{"formula": "YSc3In2P2N4", "sg": "#12", "xc": "DFT-LDA", "remark": "doubtful: it includes the strain energy of another functional's geometry", "formation energy per atom [eV/atom]": -1.08}
{"formula": "ordered In0.75Ga0.25P(0 1 0) slab", "sg": "#8", "case": "6.1 Å film", "xc": "r²SCAN", "ionization potential [eV]": 5.46}
{"formula": "InGaAsSb", "sg": "Pmm2", "case": "neutral Sb-on-As antisite, 32-atom cell, from the pure elements", "xc": "PET-OMat-S+D3(BJ) (machine-learned potential)", "E_f [eV]": 0.28}
{"formula": "Al6P5As", "sg": "#115", "xc": "GGA-PBEsol", "calculated maximum gap around the Fermi energy [eV]": 1.295, "calculated ε(lowest unoccupied) − ε(highest occupied) [eV]": 1.295}
{"formula": "AuAg3", "sg": "P63/mmc", "xc": "EAM (force field)", "V/N [A^3/atom]": 16.9}
{"formula": "NaLaTe2(10-10) slab", "sg": "#166", "case": "5.3 Å film", "xc": "r²SCAN", "mean nearest-neighbor separation [Å]": 3.049, "film thickness measured between the outermost atomic centers [Å]": 5.443, "shortest interatomic contact [Å]": 2.963}
{"formula": "MoS2", "case": "Sb_S defect in a sheet, 7.14% Sb", "xc": "DFT-LDA", "remark": "doubtful", "work function φ [eV]": 5.66}
{"formula": "InGaPSb", "sg": "#160", "xc": "GGA-PBEsol", "V/N [A^3/atom]": 27.1}
{"formula": "VNbO4(1 0 0) slab", "sg": "#44", "case": "4.0 Å film", "xc": "GGA-PBEsol", "net spin moment [μ_B/atom]": 0.33}
{"formula": "YNbO4", "sg": "P2/c", "case": "W substituting for Nb, 1 in 4", "xc": "RPBE", "remark": "doubtful: it includes the strain energy of another functional's geometry", "energy of substitution [eV]": 2.88}
{"formula": "TiSnS2Se2", "sg": "#156", "case": "Cl_S defect (next to 3 Sn), 1 in 8", "xc": "DFT-LDA", "remark": "doubtful", "total spin moment m_s of the cell [Bohr magnetons]": 0.006, "maximum atom-resolved spin moment [Bohr magnetons]": 0.001}
{"formula": "TiVO4", "sg": "#7", "xc": "GGA-PBE", "electronic DOS in a window of about ±0.4 eV centered on the Fermi energy [states/eV per atom]": 0.339, "near-E_F spin polarization [%]": 89.62, "maximum atom-resolved spin moment [Bohr magnetons]": 0.743}
{"formula": "In6As3SbP2", "sg": "P31m", "case": "(10-10) surface, 19.3 Å film", "xc": "r²SCAN", "ionization potential [eV]": 5.09}
{"formula": "HfZrCN(11-20) slab", "sg": "#160", "case": "8.1 Å film", "xc": "GGA-PBEsol", "work function φ [eV]": 3.23}
{"formula": "beta-InSe", "case": "ultrathin sheet, 2 layers", "xc": "PET-MAD-S 1.6+D3(BJ) (machine-learned potential)", "cleavage energy E_cl [J/m²]": 0.31}
{"formula": "MnAu4(1 1 0) slab", "sg": "#87", "case": "9.1 Å film", "xc": "DFT-LDA", "remark": "doubtful: it includes the strain energy of another functional's geometry", "surface energy σ [J/m²]": 2.03}
{"formula": "anti-CdI2-type Ti2O(10-10) slab", "sg": "#164", "case": "7.7 Å film", "xc": "DFT-LDA", "work function φ [eV]": 3.41}
{"formula": "alpha-Rh2O3(0001) slab", "case": "7.0 Å film", "xc": "revPBE", "remark": "doubtful: it includes the strain energy of another functional's geometry", "surface energy σ [J/m²]": 0.95}
{"formula": "Cu2GaAlO4", "sg": "#12", "case": "Cd_Al defect, under +2.4% of biaxial strain in the (10-10) plane, 1 in 4", "xc": "PW91", "calculated ε(lowest unoccupied) − ε(highest occupied) [eV]": 0.000}
{"formula": "Ni3Al5", "sg": "#12", "case": "Cd_Al defect (next to 7 Al and 5 Ni), 1 in 20", "xc": "GGA-PBE", "electronic DOS in a window of about ±0.4 eV centered on the Fermi energy [states/eV per atom]": 0.414}
{"formula": "AgCoAl(1 1 0) slab", "sg": "#107", "case": "6.1 Å film", "xc": "GGA-PBEsol", "mean nearest-neighbor separation [Å]": 2.439, "film thickness measured between the outermost atomic centers [Å]": 4.223, "shortest interatomic contact [Å]": 2.275}
{"formula": "Ba2CoWO6", "sg": "Fm-3m", "case": "neutral Ba vacancy, 30-atom cell", "xc": "GGA-PBEsol", "remark": "doubtful", "electronic DOS in a window of about ±0.4 eV centered on the Fermi energy [states/eV per atom]": 0.380, "near-E_F spin polarization [%]": -74.24}
{"formula": "CoFe", "sg": "#187", "xc": "GGA-PBE", "remark": "not the ground state", "formation energy per atom [eV/atom]": 0.11}
{"formula": "β-PbF2", "case": "Si_Pb defect, 1 in 8", "xc": "GGA-PBE", "energy of substitution [eV]": 1.00}
{"formula": "zinc-blende Si0.5Ge0.5(1 1 0) slab", "case": "9.9 Å film, hydrogen-capped", "xc": "SCAN", "E_vac − E_CBM [eV]": 3.38}
{"formula": "CoNiRu(0 1 0) slab", "sg": "#44", "case": "8.8 Å film", "xc": "GGA-PBEsol", "electronic DOS in a window of about ±0.2 eV centered on the Fermi energy [states/eV per atom]": 1.635}
{"formula": "TiMoN2", "sg": "P-3m1", "case": "(10-10) surface, 4.9 Å film", "xc": "GGA-PBEsol", "surface energy σ [J/m²]": 2.12}
{"formula": "CaMgF4", "sg": "#123", "xc": "HSE06@PBE", "calculated band gap [eV]": 8.58}
{"formula": "In3Se2S", "sg": "#8", "case": "ultrathin sheet, 2 layers", "xc": "PBE+D3(BJ)", "E_vac − E_CBM [eV]": 4.58}
{"formula": "SiC(10-10) slab", "sg": "#194", "case": "7.4 Å film", "xc": "GGA-PBEsol", "electronic DOS in a window of about ±0.2 eV centered on the Fermi energy [states/eV per atom]": 0.416}
{"formula": "RbBa3", "sg": "P63/mmc", "xc": "DFT-LDA", "formation energy per atom [eV/atom]": 0.13}
{"formula": "In2Ga3AlN6", "sg": "#156", "case": "neutral Al_In defect (site 1 of 2), 36-atom cell, from the pure elements", "xc": "MACE-MPA-0 (machine-learned potential)", "E_f [eV]": -3.41}